Computed values

Q: What does HSE06 on r²SCAN geometries give for an In atom (neighbours O at 2.09, 2.10, 2.15, 2.29, 2.29 and 2.43 Å; nearest metal Zn at 2.98 Å; 4.87 Å from the defect) at an O vacancy holding one H (charge 0; as H on metal; the missing O was bonded to 2 Ga and 1 Zn; nearest metals Ga at 1.8 Å, Ga at 2.0 Å, Zn at 2.3 Å, In at 3.4 Å and In at 3.9 Å) in low-density amorphous structure of InGaZnO₄ at 5.24 grams per cubic centimetre (remark: a learned potential made the glass; it may ionize in a larger cell; this form is never the stable one in HSE06)?
A: The site-projected s spin magnetisation (PAW sphere) is 0.004 electrons, the on-site p spin magnetisation within the PAW radius is 0.002 electrons and the nd↑ − nd↓ in the atom's PAW sphere is 0.000 electrons.